Calculated properties

cubic Cs2RbZnF6 (space group Fm-3m, cubic) by HSE06 -> theoretical Eg 0.83 eV
monoclinic YSnF7 (space group P21/c, monoclinic), Sb substitutional on Sn, under the most favorable growth conditions for the defect by r²SCAN with HSE06 band edges -> defect formation energy of the 0 charge state for EF at the valence band edge 1.16 eV
monoclinic K2NpI2Cl4 (space group C2/m, monoclinic) by r²SCAN+rVV10 -> theoretical minimum direct band gap 1.68 eV, theoretical band gap including spin-orbit coupling 1.48 eV
monoclinic BaBi2O4 (space group C2/m, monoclinic), Ba-on-Bi antisite defect, 4i site at (0.1, 0, 0.81), under the growth conditions most favorable for the defect by r²SCAN+rVV10 with HSE06 band edges (remark: further charges may be stable) -> defect formation energy of the 0 charge state for EF at the valence band edge 1.86 eV, defect formation energy of the -1 charge state for EF at the valence band edge 3.19 eV
orthorhombic BiW4O12 (space group Fmmm, orthorhombic) by r²SCAN+U -> nearest-neighbour W–O distance 1.91 Å, nearest-neighbour Bi–O distance 2.47 Å
Pd4Se(100)/GaAs(110) junction by r²SCAN+rVV10 -> interface dipole 0.58 eV
tetragonal Rh4Cu3 (space group I4/mmm, tetragonal) by r2SCAN -> AU 1.2
monoclinic AuBO3 (space group P21/c, monoclinic), Mössbauer signal from 197Au nuclei by r²SCAN+rVV10 -> quadrupole splitting ΔEQ of Au -1.40 mm/s, EFG Vzz (Au) -12.3 ×10²¹ V/m², η of the EFG at Au 0.68
rhombohedral BiSb3Te6 (space group R3m, rhombohedral), n-type carriers by r²SCAN + SOC (remark: The undoped crystal's own electrons and holes change the coefficient by 10 μV/K or more up to 10¹⁹ per cm³ at 300 K, up to 10¹⁹ at 600 K and up to 10²⁰ at 900 K, and the second set's often at heavier doping and lower temperature too. Those values, of which some even have their sign reversed, hang on the gap, and on giving electrons and holes the same relaxation time. r2SCAN usually makes a gap too narrow. HSE06 gives these bands a gap of 0.13 eV) -> Seebeck coefficient α for a doping density of 1e+19/cm³ at 900 K 25 uV/K, Seebeck coefficient α for a doping density of 1e+21/cm³ at 900 K -93 uV/K
orthorhombic MnBPO (space group Pmc21, orthorhombic) by r²SCAN + SOC -> m_orb(Mn) for M ∥ a 0.009 μ_B, Mn orbital moment for magnetization along the c axis 0.004 μ_B
tetragonal LiCa2C3H (space group P4/mbm, tetragonal), P substitutional on C, on the 4g position, fractional coordinates 0.36, 0.86, 0 by DD-RSH-CAM -> charge-state transition level (+/−) referenced to the VBM 0.89 eV, charge-state transition level (+/−) under the CBM 1.44 eV
hexagonal SrHgSn (space group P63mc, hexagonal) by r2SCAN -> EFG Vzz (Hg) 24.9 ×10²¹ V/m², η of the EFG at Hg 0.00
TaAs(001)/Bi12GeO20(100) junction by r²SCAN+rVV10 -> interface dipole -0.05 eV
hexagonal PbSe (lead selenide) (space group P63/mmc, hexagonal) by r²SCAN+rVV10 shifted to the HSE06 gap -> absorption coefficient at 589 nm from direct transitions 8.7 per μm
tetragonal Cs2AgF6 (space group I4/mmm, tetragonal) by r²SCAN shifted to the HSE06 gap -> refractive index at 589 nm (E ⊥ c) 1.72, real part of the refractive index for E ∥ c at 589 nm 1.81
monoclinic Cs4AgAuO (space group P21/m, monoclinic) by r2SCAN -> EFG Vzz (Au) 2.57 ×10²¹ V/m², η of the EFG at Au 0.68, Au NQCC (absolute value) 34.0 MHz, position of the highest-frequency peak in the gold NQR spectrum 18.3 MHz
MgZnTe2 (space group Pmn21) by r²SCAN+rVV10 -> root mean square displacement (RMSD) of Te along the crystallographic a axis at 298 K 0.120 Å, rms displacement u_rms of Te along [010] at T = 298 K 0.116 Å
monoclinic SrAg2GeSe2S2 (space group C2, monoclinic) by r2SCAN -> root mean square displacement (RMSD) of Ge along the crystallographic a axis at 298 K 0.104 Å, rms displacement u_rms of Ge along [010] at T = 298 K 0.106 Å, root mean square atomic displacement (Ge, ∥ c, 298 K) 0.097 Å, root mean square displacement (RMSD) of Se along the crystallographic a axis at 298 K 0.120 Å, rms displacement u_rms of Se along [010] at T = 298 K 0.126 Å, root mean square atomic displacement (Se, ∥ c, 298 K) 0.111 Å
1T-germanium diiodide by r²SCAN+rVV10 and r²SCAN -> polaron effective mass mp* (holes) 3.7 m_e
HgHfS2 (space group R3m) by r²SCAN+rVV10 -> Hf NQCC (absolute value) 209 MHz, position of the highest-frequency peak in the hafnium NQR spectrum 44.7 MHz
tetragonal CuMn2GeS4 (space group I-42m, tetragonal) by r2SCAN -> square root of the per-axis mean-square displacement (MSD) of Cu at 298 K 0.142 Å, square root of the per-axis mean-square displacement (MSD) of Mn at 298 K 0.126 Å, square root of the per-axis mean-square displacement (MSD) of Ge at 298 K 0.113 Å, square root of the per-axis mean-square displacement (MSD) of S at 298 K 0.123 Å
CaPt2B2C (space group I4/mmm) by r2SCAN -> B NQCC (absolute value) 1.77 MHz, position of the highest-frequency peak in the boron NQR spectrum 0.886 MHz, EFG Vzz (C) -2.60 ×10²¹ V/m²
CaPtO3(010)/LaScO3(111) junction by r²SCAN+rVV10 -> work of separation 1.81 J m-2
W2O3(PO4)2 (space group Pnma), Cl on O's site, site 4c at 0.49 0.25 0.11, in the growth that favours it most by r²SCAN with HSE06 band edges (remark: further charges may be stable) -> defect formation energy of the 0 charge state for EF at the valence band edge 0.21 eV